| formula | space group | case | theory | remark | result |
|---|---|---|---|---|---|
| O-precovered Ru(0001) (0.25 ML, hcp sites, 2×2) | - | surface O atom (bonded to 3 Ru, and to Al of the adsorbate; 0.2 Å above the adsorbate-free surface's top heavy atom) beside reacted AlMe3 (split into C2H6Al (on O and Ru) and CH3 (on Ru)), surface concentration Γ = 0.99 nm⁻² | PBEsol ΔSCF on r2SCAN+rVV10 geometries | its lab check passed, but had no case like this; other products may be lower | E_B(O 1s) (E_F = 0, calibrated to one experimental line) 530.90 eV |
| rutile MgF2 | P42/mnm | Ga on Mg's site | r2SCAN with HSE06 band edges | this method missed its lab check on levels | E_ZPL (hole capture, initial charge -1) 6.89 eV; lattice reorganization energy λ (h⁺ capture, initial q = -1) 2.26 eV; average vibrational quantum for hole capture by a center of charge -1 49 meV; lower bound on the HR factor for hole capture at charge -1 46.6; classical hole capture barrier (q = -1) 2.37 eV; emission linewidth at room temperature for hole capture by the -1 charge state 0.91 eV |
| Pca21-phase HfO2 with Ta on 12.5% and vacancies on 3.12% of the cation sites, the vacancies compensating the dopant charge | - | at zero stress, one Hf27Ta4O64 SQS realization, spatially uniform switching, roles of polar and spacer layers exchanged | LDA | not checked against measurements | energy barrier for polarization reversal 110.7 meV per formula unit; ΔE(reversed − initial), same dopant site occupancy -6.5 meV per formula unit; spontaneous polarisation along c, taken as half the switched charge 58.2 μC/cm² |
| gas-phase reaction PtMe2(cod) + HF → PtMeF(cod) + CH4 | - | cod: 1,5-cyclooctadiene | r2SCAN-D4//PBE0-D3(BJ) | not checked against measurements; the barrier from the reactants' complex may be much higher | one-step barrier height in enthalpy at 298 K with respect to the free reactants 61.7 kJ/mol |
| NH2/NH-terminated amorphous Si3N4 (4.3 NH2/nm², 4.3 NH/nm²) | - | MoO2Cl2 adsorbed on a full inhibitor layer of acetylacetone (enol) (bound by Hacac + NH2* → C5H7O2* + NH3; 3.4 per nm²), 1.16 nm² surface unit cell | transition-state theory on optB88-vdW//r2SCAN+rVV10 | not checked against measurements; one patch of a glass that a learned potential made; the slab has a lower form; with estimated vibrations | Arrhenius activation energy of molecular desorption at 400 °C 0.86 eV; log10 of the rate coefficient for molecular desorption in s⁻¹ at 250 °C 9.0; log10 of the rate coefficient for molecular desorption in s⁻¹ at 400 °C 10.9; log10 of the rate coefficient for molecular desorption in s⁻¹ at 550 °C 12.0 |
| antipolar orthorhombic Hf0.5Zr0.5O2 (Pbca) with 6.25% of the cations replaced by Ta and 3.12% of the anions by N | - | relaxed lattice parameters and positions (zero stress), one Hf15Zr15Ta2O62N2 SQS, no configurational averaging | r2SCAN+rVV10 | not checked against measurements | energy relative to the polar orthorhombic Pca2_1 phase -14.7 meV per formula unit |
| gas-phase electron-impact dissociative ionization FeI3 + e⁻ → I⁺ + FeI2 + 2e⁻ | - | - | ωB97M-V//ωB97X-D3(BJ) | not checked against measurements; unsure, as CCSD(T) disagrees; includes a large, rough spin-orbit shift | 0 K thermochemical limit for the reaction 11.21 eV |
| CH2CCH2(ads) on RhAl(110) with Al/Rh termination | - | - | optB88-vdW//rev-vdW-DF2 | the same calculation in rev-vdW-DF2 missed its lab check on binding energies | harmonic Gibbs free energy of adsorption at 10 Pa and 200 °C -0.24 eV; harmonic Gibbs free energy of adsorption at 10 Pa and 300 °C 0.03 eV; harmonic Gibbs free energy of adsorption at 10 Pa and 400 °C 0.30 eV |
| B4 zinc(II) oxide | - | defect pair of an O vacancy and a N substitutional on O, charge -1, Cs symmetry, local vibrational mode: the highest of 3 | RPBE at r2SCAN's lattice | its lab check passed, but had no case like this | harmonic vibrational frequency 629 cm⁻¹ |
| wurtzite-type AlN with zinc substituted on 4.17% and tin on 4.17% of the cation sites | - | zero stress, single Al44Zn2Sn2N48 SQS, monodomain state | r2SCAN | not checked against measurements | piezoelectric constant e33 1.44 C/m2; piezoelectric constant e31 -0.58 C/m2; piezoelectric constant e15 -0.32 C/m2; effective thin-film piezoelectric coefficient e31,f -0.98 C/m2 |
| glassy In2O3 | - | O atom (bonded to 4 In at 2.11 to 2.59 Å) (the higher in coupling of 2 such), pristine structure from quench run 4 | r2SCAN | such values missed their lab check; a learned potential made the glass | NQCC C_Q for ¹⁷O 3.78 MHz; EFG asymmetry parameter η 0.31 |
| H-precovered AlN(000-1) | - | reaction Ga(CH3)3(g) + H* → Ga(CH3)2* + CH4(g) (exchange with a surface group; the molecule's C atom bonds to the surface group's H atom, and the rest of the molecule stays on the surface) at a surface N atom, θ_H = 0.75 ML, cell area 1.00 nm² | r2SCAN+rVV10 | - | ΔE_ZPE of the intrinsic activation barrier (adsorbed state → TS) -0.14 eV; zero-point energy correction to the transition-state energy relative to the separated reactants -0.06 eV; ZPE contribution to the adsorption energy of the precursor state before reaction 0.08 eV; zero-point energy correction to the reaction energy from the separated reactants to the separated products 0.01 eV |
| glassy InGaZnO4 | - | In atom (with a share of the trapped electrons; neighbours O at 2.12, 2.13, 2.21 and 2.27 Å; nearest metal In at 2.83 Å; 1.78 Å from the defect) at an O vacancy holding one H (charge -1; as H on metal; the missing O was bonded to 3 In and 1 Ga; nearest metals In at 1.6 Å, In at 1.8 Å, In at 2.2 Å, Zn at 3.5 Å and Ga at 3.6 Å) | LAK on r2SCAN geometries | such values missed their lab check, which had only other elements; a learned potential made the glass; metals trap two of the electrons, and in HSE06 such forms are almost never as stable as charge +1 | ¹¹⁵In quadrupolar coupling constant C_Q -123 MHz; EFG asymmetry parameter η 0.64 |
| gaseous WH2Cp2 | - | 10 Pa mixed with 100 Pa of N2 | unimolecular rate theory on r2SCAN-D4//PBE0-D3(BJ) | the same calculation in ωB97M-V missed its lab check on main-group rates; the fastest channel needs a change of spin, so may be far slower | log10 of the upper limit to the total single-step unimolecular decomposition rate in s⁻¹ at 100 °C -5.8; log10 of the upper limit to the total single-step unimolecular decomposition rate in s⁻¹ at 200 °C -0.6; log10 of the upper limit to the total single-step unimolecular decomposition rate in s⁻¹ at 300 °C 2.7; log10 of the upper limit to the total single-step unimolecular decomposition rate in s⁻¹ at 400 °C 4.9; temperature at which the upper bound on the total single-step unimolecular decomposition rate constant reaches 0.01 s⁻¹ 170 °C |
| dissociation of adsorbed NH3 into adsorbed NH2 and H on the Ir(111) surface precovered with 1.2 MeCp ligands per nm² | - | 1.61 nm² surface supercell | optB88-vdW//rev-vdW-DF2 | the same calculation in rev-vdW-DF2 missed its lab check on clean surfaces' barriers | forward barrier E_a,fwd, referenced to the adsorbed reactant 1.24 eV; reverse activation energy relative to the separately adsorbed products 0.90 eV |
| a free-standing (010) film of 6 cation layers cut from monoclinic (P21/c) Hf0.5Zr0.5O2 | - | Hf and Zr in alternate planes, 2×1 cell, bare | r2SCAN+rVV10 | not checked against measurements; the k-mesh can miss a band edge | E_vac − E_CBM(bulk) averaged over both faces 3.90 eV |
| gaseous SnH3Et | - | - | PBE0-D3(BJ) | - | magnitude of the dipole moment 0.97 D; energy of the highest-lying occupied molecular orbital -7.82 eV; calculated ε_LUMO − ε_HOMO 7.56 eV; zero-point vibrational energy (ZPVE) 222.7 kJ/mol; S⦵(298 K) 325 J/(mol K); harmonic wavenumber of the most intense infrared absorption 1925 cm⁻¹ |
| neutral Se atom interacting with a neutral Ta atom in vacuum | - | spin-polarized (unrestricted), lowest state found | scalar-relativistic r2SCAN | - | ⟨S²⟩ at 0.8 Å 0.75; ⟨S²⟩ at 0.9 Å 0.75; ⟨S²⟩ at 1 Å 0.75; ⟨S²⟩ at 1.1 Å 0.83; ⟨S²⟩ at 1.2 Å 3.77; ⟨S²⟩ at 1.3 Å 3.77 |
| outward C diffusion at CoSi2(110) (Co/Si termination) | - | from the preferred subsurface site in the top 2.15 Å to the preferred adsorption site, at 1.2 C atoms per nm² | BEEF-vdW on rescaled rev-vdW-DF2 geometries | not checked against measurements; a lower route may have been missed | overall energy barrier without zero-point correction 0.29 eV |
| gaseous La(SH)3 | - | name: tris(sulfanyl)lanthanum | ωB97M-V without VV10//ωB97X-D3(BJ) | - | magnitude of the dipole moment 0.05 D |
| hydroxylated monoclinic HfO2(-111), with 2.3 terminal OH and 2.3 bridging OH per nm² | - | band of the Hf-O stretch of OH bonded to two Hf (mixed with the skeletal bend at Hf bonded to three Br and three O; one mode per cell) at the reacting site after the step O-H* + HfBr4 → O-HfBr3* + HBr, 1.3 nm² cell | rev-vdW-DF2 | such values missed their lab check in r2SCAN+rVV10; the product may have lower forms; less sure, as it couples to atoms that were held | harmonic frequency 420 cm⁻¹ |
| α-quartz GeO2 | P3121 | interstitial B | r2SCAN with HSE06 band edges | a lower state may be missing; not converged with the cell's size; an unsure finite-size correction; the host's gap may be too narrow; the carriers probably lie mostly on the host's atoms; the guest may have taken a host atom's site | E(+/3+) - E_VBM 2.15 eV; E_CBM - E(+/3+) 3.34 eV |
| gas-phase dissociative electron attachment e⁻ + triaz → (CH3)2CHNNNC(CH3)2 + H⁻ | - | parent molecule: the neutral radical of the 1,3-diisopropyltriazenido ligand | B2GP-PLYP-D3(BJ)//ωB97X-D3(BJ) | not checked against measurements | 0 K thermochemical limit for the reaction 0.82 eV |
| trivalent silicon center (nearest neighbors: two Si, one O) near the interface in HfO2/Si(001) with an interfacial layer of nitrided SiO2 | - | depth 0.4 Å in the Si, upper (001) face against SiO2, interface 1 | HSE06 | one site in one model | spin-only total magnetic moment of the supercell, charge state -1 0.00 Bohr magnetons; shortest bond length of the Si atom, to O, charge state -1 1.717 Å; partial charge of the silicon atom from intrinsic atomic orbitals, charge state -1 0.24 e |
| indium(III) phosphide | P6_3mc | shear displacement of 1/3[2-1-10] across the (0001) slip plane, cut between bilayers, i.e. shuffle set | r2SCAN | - | magnitude of the slip vector 4.169 Å |
| YIr2Si2 | P4/nmm | r2SCAN structure | r2SCAN | - | ballistic-limit conductance per cross-sectional area, current crossing the (001) plane 0.235 ×10¹⁵ S/m²; ballistic-limit conductance per cross-sectional area, current crossing the (100) plane 0.565 ×10¹⁵ S/m²; ballistic-limit conductance per cross-sectional area, current crossing the (110) plane 0.560 ×10¹⁵ S/m²; ballistic-limit conductance per cross-sectional area, current crossing the (101) plane 0.538 ×10¹⁵ S/m²; ballistic-limit conductance per cross-sectional area, current crossing the (111) plane 0.543 ×10¹⁵ S/m² |
| initially bare Ni(100), after adsorbing 8.3 H per nm² | - | reaction 1/2 H2(g) → H(surface), 0.96 nm² cell | rev-vdW-DF2//r2SCAN+rVV10 | r2SCAN+rVV10 missed its lab check; its electronic state is in doubt | coverage-averaged reaction energy, 0 → this coverage -0.52 eV; average ΔE of reaction over the coverage range from 4.2 per nm² to the present coverage -0.56 eV |
| the reaction CH3NH2* → CH2NH2* + H* on Si-terminated HfSi(210) (axes b < c < a) | - | - | r2SCAN+rVV10//rev-vdW-DF2 | the same calculation in rev-vdW-DF2 missed its lab check | forward barrier E_a,fwd, referenced to the adsorbed reactant 1.39 eV; transition-state level on the energy profile, with the gas-phase reactant as zero -0.22 eV |
| gas-phase ligand exchange Mo(CH2CHCH2)Cp(CO)2 + SiH2Cl2 → MoCpCl(CO)2 + SiH2ClCH2CHCH2 | - | - | transition-state theory with Eckart tunneling on ωB97M-V//ωB97X-D3(BJ) | not checked against measurements; part of the path wasn't followed, so the barrier may be higher | decadic logarithm of the reaction rate constant in cm³ per molecule per second at 100 °C in the high-pressure limit -36.1; decadic logarithm of the reaction rate constant in cm³ per molecule per second at 200 °C in the high-pressure limit -31.8; decadic logarithm of the reaction rate constant in cm³ per molecule per second at 300 °C in the high-pressure limit -28.9; decadic logarithm of the reaction rate constant in cm³ per molecule per second at 400 °C in the high-pressure limit -26.9 |
| an isolated pair of neutral Tc and In atoms | - | lowest electronic state found, spin-unrestricted | scalar-relativistic r2SCAN | - | ⟨S²⟩ at 0.35 Å 6.02; ⟨S²⟩ at 0.4 Å 6.02; ⟨S²⟩ at 0.45 Å 6.03; ⟨S²⟩ at 0.5 Å 12.03; ⟨S²⟩ at 0.6 Å 0.00; ⟨S²⟩ at 0.7 Å 0.00 |
| a free-standing (11-20) film of 10 cation layers cut from wurtzite (P63mc) GaN | - | bare | one-shot HSE06 on r2SCAN+rVV10 orbitals and geometries | not checked against measurements; the k-mesh can miss a band edge | average ionization potential of the two surfaces 6.65 eV; E_ea averaged over the two sides 3.60 eV; calculated bandgap energy (counting any surface states) 3.05 eV |
| α-quartz SiO2 | P3221 | P on O's site, charge +1, spin 1, about C1 symmetry, nucleus: P with 2 Si at 2.21 to 2.23 Å, part of the defect and with the most spin | DD-PBE0 on HSE06 geometries | the ground state is unsure | Voronoi atomic spin population ρ 1.582 electrons |